Simulation summary

crystal & case & theory & remark & quadrupole coupling C_Q of ¹⁷O [MHz] \\
\hline
amorphous InGaZnO$_4$ generated with a cooling rate of 3 K/ps & O atom (bonded to 1 In, 1 Ga and 1 Zn; 2.88 Å from the defect) at an O vacancy holding two H (charge +2; as one H on metal and a hydroxyl; the missing O was bonded to 2 In, 1 Ga and 1 Zn; nearest metals Ga at 1.9 Å, Zn at 2.1 Å, In at 2.3 Å, In at 2.5 Å and Zn at 3.3 Å) & HSE06 on r2SCAN geometries & such values missed their lab check; a learned potential made the glass; the sign means little, as η is near 1 & 5.46 \\